crystal; system; functional; remark; quadrupole coupling C_Q of ⁷¹Ga [MHz]
amorphous InGaZnO4 (cooled at 3 K/ps); "Ga atom (bonded to 4 O; 3.06 Å from the defect) at interstitial H (charge -1; as a hydroxyl; nearest metals Zn at 2.5 Å, Ga at 2.7 Å, Ga at 2.8 Å, Zn at 2.8 Å and In at 2.9 Å)"; HSE06 on r²SCAN geometries; "such values missed their lab check; a learned potential made the glass; metals trap two of the electrons, and in HSE06 such forms are almost never as stable as charge +1; the sign means little, as η is near 1"; -15.8